Calculated properties

1. K2HF (No. 123), +1% biaxial strain in the (110) plane: PBEsol average electron effective mass 0.73 m₀
2. Mg2YVO6 (No. 9): PBE (remark: doubtful) average electron effective mass 5.81 m₀